formula  symmetry  functional  La 5d orbital occupancy per atom  normalized first moment of the occupied La 5d projected density of states about E_F [eV]  La 4f orbital occupancy per atom  normalized first moment of the occupied La 4f projected density of states about E_F [eV]  Pd 4d orbital occupancy per atom  normalized first moment of the occupied Pd 4d projected density of states about E_F [eV]
La₂Pd₅Au₅  Pmmm  r²SCAN  1.8  -3.15  0.2  -2.37  9.4  -2.67